Calculated properties

## bare Ru(0001) versus hydroxylated monoclinic HfO2(-111), with 2.3 terminal OH and 2.3 bridging OH per nm², initial uptake of tricarbonyl(2,3-dimethylbutadiene)ruthenium with no inhibitor, partial pressure of the precursor: 10 Pa
transition-state theory on optB88-vdW//r²SCAN+rVV10 (no better than guessing on published processes) results
remark: r2SCAN+rVV10 missed its lab check on sticking probabilities; first steps on ideal surfaces, not a film's selectivity; the limits are for a further step that takes 1 s or no time; this approach missed its lab check on selectivity; uptake on Ru(0001) may be too high
lower limit of log10 of the uptake rate on Ru(0001) over that on crystalline HfO2 (150 °C): 4.6
lower limit of log10 of the uptake rate on Ru(0001) over that on crystalline HfO2 (250 °C): 5.1
lower limit of log10 of the uptake rate on Ru(0001) over that on crystalline HfO2 (350 °C): 5.4
upper limit of log10 of the uptake rate on Ru(0001) over that on crystalline HfO2 (150 °C): 10.6
upper limit of log10 of the uptake rate on Ru(0001) over that on crystalline HfO2 (250 °C): 9.6
upper limit of log10 of the uptake rate on Ru(0001) over that on crystalline HfO2 (350 °C): 8.9